DFT results

At the DFT (r2SCAN) level, Na2GaBS4 in I-4 shows a r2SCAN band gap before spin-orbit correction of 3.78 eV.